Hf(NMe2)4 adsorbed on bare rutile GeO2(110), coverage 0.93 per nm², intact / rev-vdW-DF2//r2SCAN+rVV10 (remark: not checked against measurements; depends on the slab's thickness; at best metastable, as a reacted form is lower in r2SCAN+rVV10) / binding energy to the surface (negative if bound): -2.05 eV
(101)-oriented alpha-cristobalite SiO2 with 4.9 Q3 Si-OH surface sites per nm², band of the C-C stretch of CH bonded to two C and Hf (the lower in wavenumber of 2 such; one mode per cell) at the reacting site after the step O-H* + Hf(MeCp)2Me(OMe) → O-Hf(MeCp)Me(OMe)* + MeCpH, 1.6 nm² cell / rev-vdW-DF2 (remark: such values missed their lab check in r2SCAN+rVV10; the product may have lower forms) / harmonic frequency: 1349 cm-1
HCOOH* dissociation into HCO* and OH* on Ru(10-15) with 5.9 preadsorbed C2H5 per nm², 1.35 nm² cell / r2SCAN+rVV10//rev-vdW-DF2 (remark: not checked against measurements; the layer rearranges into a higher form than its reference, and a lower one may exist; the layer rearranges into a lower form than its reference; the layer has a lower arrangement that the search missed; the search may have missed a lower arrangement of the layer) / energy of reaction with all species adsorbed separately: -0.82 eV
Ag3Sn (Pmmn), D0a structure, axes b < c < a, in tension along [001], other stresses relaxed / DFT (r2SCAN) (remark: past the first instability in r2SCAN) / smallest silver–silver separation at maximum stress between atoms that were neighbours at zero strain: 2.84 Å / largest separation of initially neighboring silver atoms at the highest stress reached: 3.76 Å / minimum Ag–Sn distance at maximum stress among atoms that are neighbors in the unstrained crystal: 2.94 Å / largest separation of initially neighbouring silver and tin atoms at the highest stress reached: 3.52 Å
bare (001) surface of the monoclinic polymorph of HfO2, ordered monolayer of the sulfonic acid C6H6O3S (R-SO3H → RSO3* + H*, R = phenyl, H* on a surface anion), 2.53 molecules per nm², 2 per cell / rev-vdW-DF2 (remark: this kind of calculation missed its lab check; includes a rearrangement of the surface) / coating thickness t (highest atom of the surface before coating to highest atom of the monolayer, H ignored): 4.2 Å
wurtzite CdS (P63mc), Sr on Cd's site / DD-RSH-CAM (remark: a further charge may be stable) / only stable charge state: 0.00 e
hydroxyl-covered hexagonal La2O3(0001) bearing 10.0 OH groups per square nanometer, surface O atom (bonded to 2 La, and to W of the adsorbate; 0.2 Å above the adsorbate-free surface's top heavy atom) beside the adsorbed product of the step O-H* + WF6 → O-WF5* + HF, coverage 0.83 per nm² / PBEsol ΔSCF on r2SCAN+rVV10 geometries (remark: its lab check passed, but had no case like this; one of several forms of this termination; the surface is metastable, as it has a lower form; the product may have lower forms; a little less sure, as it converged slowly) / O 1s core ionization energy (relative to the vacuum level of the surface with no adsorbate, calibrated using one experimental peak): 534.02 eV
hydroxylated α-Al2O3(0001), with 15.3 bridging OH per nm², band of the O-H stretch of OH bonded to two Al (mixed with the O-H stretch of weakly hydrogen-bonded OH bonded to two Al; one mode per cell) at the reacting site before the step O-H* + (O)2MoF4* → (O)3MoF3* + HF (earlier: MoF6 binds at O-H and loses F as HF, then the grafted group loses F as HF to another O-H), 1.4 nm² cell / rev-vdW-DF2 (remark: such values missed their lab check in r2SCAN+rVV10) / harmonic frequency: 3661 cm-1